Calculations on wurtzite CdS (10-10) (t$_{film}$ = 14.3 Å) with CHGNet 0.3.0+D3(BJ) (machine-learned potential) yield a surface energy σ of 0.41 J m⁻².

Calculations on ordered Si$_{0.5}$Sn$_{0.5}$ (space group P-6m2) with r2SCAN yield a unit cell dimension a of 4.233 angstrom, a unit-cell parameter c of 6.996 angstrom, a ρ$_{calc}$ of 4.489 g/cm^3, an average nearest-neighbor distance of 2.487 angstrom and a Sn–neighbour distance averaged over the 4 closest atoms of 2.661 angstrom.

Calculations on Li2BiNbO6 (space group R3) with SevenNet-0 (machine-learned potential) yield a cell volume per atom of 11.6 Å3/atom.

With PET-MAD-S 1.6 (machine-learned potential), we obtain for the (010) surface of InGaAlAs3 (space group Imm2) (4.2 Å film) a surface energy σ of 0.56 J m⁻².